DFT-PBE run on copper arsenide CuAs2 in Pnnm, no. 58, (100) surface, film 9.5 angstroms in thickness finished: density of states within about 0.2 eV of the Fermi level = 0.382 states/eV per atom
DFT (r2SCAN) run on intermetallic MoNi3 in Pmmn, no. 59, (100) surface, film 6.3 angstroms in thickness finished: density of states within about 0.2 eV of the Fermi level = 0.950 states/eV per atom
DFT-PBE run on L10 MnGa in P4/mmm, (110) surface, 15.3 Å film finished: density of states within about 0.2 eV of the Fermi level = 0.590 states/eV per atom, spin polarisation near the Fermi level = -20.20 %, largest spin moment on one atom = 3.152 μB
DFT-PBE run on GaLi2PTe in P4/mmm, no. 123, (110) surface, film 5.0 angstroms in thickness (remark: doubtful) finished: density of states within about 0.2 eV of the Fermi level = 0.522 states/eV per atom
rev-vdW-DF2 run on intermetallic HfMo in Cmmm, no. 65 finished: density of states within about 0.2 eV of the Fermi level = 1.045 states/eV per atom, mean Fermi velocity = 5.387 10⁵ m/s
revPBE run on hafnium nickel silicide HfNi2Si2 in I4/mmm, no. 139, (100) surface, film 7.4 angstroms in thickness finished: density of states within about 0.2 eV of the Fermi level = 0.809 states/eV per atom
DFT-PBE run on titanium tantalum silicide TiTaSi4 in Amm2, no. 38, (010) surface, film 3.5 angstroms in thickness finished: density of states within about 0.2 eV of the Fermi level = 0.960 states/eV per atom
DFT-PBEsol run on intermetallic CoCu2Ti in P4mm, no. 99, (110) surface, film 4.3 angstroms in thickness finished: density of states within about 0.2 eV of the Fermi level = 0.629 states/eV per atom
DFT-PBE run on hafnium tantalum carbide Hf2Ta3C5 in I4/mmm, no. 139, (110) surface, film 9.1 angstroms in thickness finished: density of states within about 0.2 eV of the Fermi level = 0.238 states/eV per atom
DFT-PBE run on B2 RuTi in Pm-3m, no. 221, (110) surface, film 4.4 angstroms in thickness finished: density of states within about 0.2 eV of the Fermi level = 0.774 states/eV per atom
rev-vdW-DF2 run on intermetallic NbW2Mo in Imm2, no. 44, (010) surface, film 4.5 angstroms in thickness finished: density of states within about 0.2 eV of the Fermi level = 1.245 states/eV per atom
DFT-PBE run on intermetallic TiRuNiAl in P4mm, no. 99, (110) surface, film 6.4 angstroms in thickness finished: density of states within about 0.2 eV of the Fermi level = 0.479 states/eV per atom
DFT (LDA) run on HfWO4 in Cmmm, (010) surface, 10.4 Å film finished: density of states within about 0.2 eV of the Fermi level = 0.662 states/eV per atom
DFT-PBEsol run on iridium platinum silicide IrPtSi2 in P21/m, no. 11, (010) surface, film 3.6 angstroms in thickness finished: density of states within about 0.2 eV of the Fermi level = 0.502 states/eV per atom
DFT (LDA) run on intermetallic PbTi3 in P63/mmc, no. 194, (0001) surface, film 9.4 angstroms in thickness finished: density of states within about 0.2 eV of the Fermi level = 1.530 states/eV per atom
DFT (LDA) run on AgCuNiSn in Pmn21, (100) surface, 8.9 Å film finished: density of states within about 0.2 eV of the Fermi level = 0.498 states/eV per atom